compound	space group	functional	result
GdNi4As2	P42/mnm	r2SCAN meta-GGA	free-carrier plasma frequency 2.75 eV; RMS Fermi velocity 2.46 ×10⁵ m/s; ρλ 17.7 ×10⁻¹⁶ Ω m²; lowest Drude plasma frequency 2.37 eV; maximum plasma frequency 3.40 eV; ρλ product along the best axis 13.0 ×10⁻¹⁶ Ω m²
PbAlPuO6	P-31c	r2SCAN meta-GGA	V/N 14.1 Å³/atom
ordered Rb$_{0.4}$Na$_{0.6}$I	C2/m, No. 12	r2SCAN+rVV10	avg. Bader vol. (Rb) 30.1 Å^3; avg. Bader vol. (Na) 10.7 Å^3; avg. Bader vol. (I) 59.5 Å^3
KAuC$_{2}$	P4/mmm, No. 123	r2SCAN meta-GGA	shortest C–C distance 1.24 Å; minimum Au–C interatomic distance 1.98 Å; minimum K–C interatomic distance 3.07 Å
dibarium silicate (Ba$_{2}$SiO$_{4}$)	Pnma, No. 62	HSE06 hybrid DFT	calculated VBM–CBM gap 4.55 eV
Eu$_{2}$AgSi$_{3}$	Fddd, No. 70	r2SCAN meta-GGA	imaginary dielectric function ε$_{2}$ (interband only) at 0.5 eV 34; imaginary dielectric function ε$_{2}$ (interband only) at 0.75 eV 20; imaginary dielectric function ε$_{2}$ (interband only) at 1 eV 16; imaginary dielectric function ε$_{2}$ (interband only) at 1.25 eV 15; imaginary dielectric function ε$_{2}$ (interband only) at 1.5 eV 13; imaginary dielectric function ε$_{2}$ (interband only) at 2 eV 13
TiMnFe	Imma, No. 74	r2SCAN meta-GGA	position of the reflectivity dip 400 nm; reflectivity at the bottom of the spectral dip 48 %
KRhUS3	Cmcm	r2SCAN meta-GGA	electric field gradient V$_{zz}$ at K 1.11 ×10²¹ V/m²; η of the EFG at K 0.47; K quadrupolar coupling constant C$_{Q}$ (absolute value) 1.62 MHz; highest K NQR frequency 0.837 MHz; electric field gradient V$_{zz}$ at Rh -11.3 ×10²¹ V/m²; η of the EFG at Rh 0.68